tetragonal Zn2RuLa3 (P4/mmm), (001)-plane biaxial strain: -0.8% by DFT (PBEsol) (remark: without LO-TO splitting) -> highest-frequency Γ mode without LO–TO splitting 133 cm⁻¹
Na2CuPS4 (I-4), on the lattice of Ag2CuPS4 by DFT (PBEsol) (remark: without LO-TO splitting) -> highest-frequency Γ mode without LO–TO splitting 557 cm⁻¹
rhombohedral PtSnHfSe6 (R3), (0001)-plane biaxial strain: +2.4% by r2SCAN+D3(BJ) (remark: without LO-TO splitting) -> highest-frequency Γ mode without LO–TO splitting 220 cm⁻¹
Y2C electride (R-3m), (0001)-plane biaxial strain: +1.6% by PET-OMAD-S (machine-learned potential) (remark: without LO-TO splitting) -> highest-frequency Γ mode without LO–TO splitting 392 cm⁻¹
rhombohedral ordered Zn0.2Cd0.8S0.4Se0.6 (R3m), +2% (0001) biaxial strain, out-of-plane dimension fixed by Stillinger-Weber (force field) (remark: without LO-TO splitting) -> highest-frequency Γ mode without LO–TO splitting 387 cm⁻¹
HfTi3Ga2N2 (P3m1) by DFT (PBEsol) (remark: without LO-TO splitting) -> highest-frequency Γ mode without LO–TO splitting 596 cm⁻¹
tetragonal Cu4Ti3 (I4/mmm), (001)-plane biaxial strain: +1% by DFT (r2SCAN) (remark: without LO-TO splitting) -> highest-frequency Γ mode without LO–TO splitting 318 cm⁻¹
CoPt3 (C2/m), +3.6% biaxial strain in the (001) plane, other dimensions held by MEAM (force field) (remark: without LO-TO splitting) -> highest-frequency Γ mode without LO–TO splitting 166 cm⁻¹
tetragonal TiSiO4 (I41/a) by DFT (PBEsol) (remark: without LO-TO splitting) -> highest-frequency Γ mode without LO–TO splitting 895 cm⁻¹
W2GaC (P63/mmc), at 1.5 GPa by MACE-MPA-0 (machine-learned potential) (remark: without LO-TO splitting) -> highest-frequency Γ mode without LO–TO splitting 396 cm⁻¹
cubic AuCaBaP (F-43m) by PET-OMAD-S (machine-learned potential) (remark: without LO-TO splitting) -> highest-frequency Γ mode without LO–TO splitting 160 cm⁻¹
SrNiSi (P4/nmm), +1% biaxial strain in the (001) plane, other dimensions held by CHGNet 0.3.0 (machine-learned potential) (remark: doubtful: it relaxed to a cell whose proportions differ from the given one's by over 8%; without LO-TO splitting) -> highest-frequency Γ mode without LO–TO splitting 259 cm⁻¹